Simulation summary

- Fe7O12 (R-3): r2SCAN+U net moment 0.1 μB per atom
- ordered Ga$_{0.5}$Al$_{0.5}$N (P3m1): GGA-PBE energy of formation -0.9 eV per atom
- Co$_{3}$SnY$_{2}$ (P6$_{3}$/mmc): GGA-PBEsol energy of formation -0.3 eV per atom
- antiperovskite OSnSr$_{3}$ (Pm$\bar{3}$m): GGA-PBE energy of formation -1.5 eV per atom